Computed values

IrRu3 (space group Imm2), -0.8% equibiaxial strain in (100) by DFT-PBE => average volume per atom 14 Å3/atom
Li3NbO8 (space group I-42m) by DFT (LDA) (remark: doubtful: it includes the strain energy of another functional's geometry) => ΔHf -1.7 eV atom⁻¹
AlN3P2 (space group C2/m), under biaxial strain of +1% in the (001) plane, other dimensions fixed by vdW-DF-C09 => near-Fermi-level density of states (DOS, window half-width ≈ 0.4 eV) 0.153 states/eV per atom
Mn3O9Pb2 (space group Cc) by PBE+U => magnetic moment per atom 0.5 μB/atom